C8H19NO8 in P-1 / HSE06 hybrid DFT / calculated band gap: 6.54 eV